Formula & Symmetry & System & Method & Remark & Result \\
\hline
Y$_4$SeS$_3$Te$_2$ & No. 5 & - & GLLB-SC & - & electron effective mass m* 0.42 m0 \\
AgNCO & No. 63 & -0.8% biaxial strain in the (010) plane & HSE06+D3 & doubtful: it relaxed to a cell whose proportions differ from the given one's by over 8% & calculated minimum direct band gap 3.770 eV; strain energy 0.303 meV atom⁻¹; mean in-plane stress (negative in compression) -0.244 GPa \\
MgHfO$_3$ & No. 63 & - & MACE-MPA-0 (machine-learned potential) & - & average volume per atom 11 Å³ per atom \\
PtMnTe$_4$ & No. 10 & - & r2SCAN & not the ground state & average DOS within approximately ±0.2 eV of the Fermi level 0.341 states/eV per atom; DOS spin polarization near E$_F$ 57.32 %; max. atomic spin moment m$_s$ 3.861 μ_B \\
Zr$_2$PtNiGe$_2$ & No. 115 & on the lattice of Ti2PtNiGe2 & N12-SX & - & calculated minimum direct band gap 1.206 eV \\
NaBiSSe & No. 160 & - & r2SCAN & - & calculated minimum direct band gap 1.809 eV \\
SrCa$_3$Ag$_6$Al$_2$ & No. 160 & - & PET-MAD-S 1.6 (machine-learned potential) & - & enthalpy of formation -0.3 eV/atom \\
Ti$_2$W$_3$ & No. 166 & +3% biaxial strain in the (0001) plane, other dimensions held & PBEsol & - & lowest zone-centre optic mode frequency (negative when imaginary) 133.1 1/cm \\